Within r2SCAN, orthorhombic Y₂ScRhGa₃Sn₂ (Amm2) is found to have a mean Bader atomic volume of yttrium of 16.4 Å3, a mean Bader atomic volume of scandium of 12.5 Å3, a mean Bader atomic volume of rhodium of 22.6 Å3, a mean Bader atomic volume of gallium of 19.0 Å3 and a mean Bader atomic volume of tin of 31.9 Å3.
Within r2SCAN, rhombohedral Ti₃Co₄Ga (R3̄m) is found to have a mean Bader atomic volume of titanium of 9.5 Å3, a mean Bader atomic volume of cobalt of 15.1 Å3 and a mean Bader atomic volume of gallium of 13.7 Å3.
tetragonal Ca₂Pd₄GaSb₃ (P4̄m2) was studied in r2SCAN, where its mean Bader atomic volume of calcium equals 14.8 Å3, its mean Bader atomic volume of palladium equals 22.4 Å3, its mean Bader atomic volume of gallium equals 17.9 Å3 and its mean Bader atomic volume of antimony equals 25.7 Å3.
Within r2SCAN+rVV10, Ba6PS2At3 (C2/m) is found to have a mean Bader atomic volume of barium of 30.3 Å3, a mean Bader atomic volume of phosphorus of 43.1 Å3, a mean Bader atomic volume of sulfur of 37.5 Å3 and a mean Bader atomic volume of astatine of 55.0 Å3.
orthorhombic W₃O₇F (Cmmm) was studied in r2SCAN+U, where its mean Bader atomic volume of tungsten equals 9.6 Å3, its mean Bader atomic volume of oxygen equals 12.4 Å3 and its mean Bader atomic volume of fluorine equals 13.1 Å3.
Within r2SCAN, Sr2NiPdIn4 (Amm2) is found to have a mean Bader atomic volume of strontium of 20.0 Å3, a mean Bader atomic volume of nickel of 19.2 Å3, a mean Bader atomic volume of palladium of 24.5 Å3 and a mean Bader atomic volume of indium of 27.4 Å3.
Within r2SCAN+U+rVV10, Sr2CaBi2Cu2O8 (Ccc2) is found to have a mean Bader atomic volume of strontium of 16.5 Å3, a mean Bader atomic volume of calcium of 10.9 Å3, a mean Bader atomic volume of bismuth of 24.9 Å3, a mean Bader atomic volume of copper of 9.9 Å3 and a mean Bader atomic volume of oxygen of 14.1 Å3.
rhombohedral Zr₃Au₂Al₇ (R3̄m) was studied in r2SCAN, where its mean Bader atomic volume of zirconium equals 17.1 Å3, its mean Bader atomic volume of gold equals 27.2 Å3 and its mean Bader atomic volume of aluminum equals 14.7 Å3.
Within r2SCAN+rVV10, trigonal Ta₃TeI₇ (P3m1) is found to have a mean Bader atomic volume of tantalum of 16.0 Å3, a mean Bader atomic volume of tellurium of 34.4 Å3 and a mean Bader atomic volume of iodine of 38.6 Å3.
tetragonal CaRuIrAs₂ (I4̄m2) was studied in r2SCAN, where its mean Bader atomic volume of calcium equals 14.2 Å3, its mean Bader atomic volume of ruthenium equals 18.0 Å3, its mean Bader atomic volume of iridium equals 21.1 Å3 and its mean Bader atomic volume of arsenic equals 20.3 Å3.
Within r2SCAN+U+rVV10, rhombohedral Tl₂CdMnCl₆ (R3̄) is found to have a mean Bader atomic volume of thallium of 31.0 Å3, a mean Bader atomic volume of cadmium of 15.3 Å3, a mean Bader atomic volume of manganese of 10.9 Å3 and a mean Bader atomic volume of chlorine of 28.2 Å3.
hexagonal VCrAlC (P6̄m2) was studied in r2SCAN, where its mean Bader atomic volume of vanadium equals 10.2 Å3, its mean Bader atomic volume of chromium equals 11.1 Å3, its mean Bader atomic volume of aluminum equals 15.2 Å3 and its mean Bader atomic volume of carbon equals 9.9 Å3.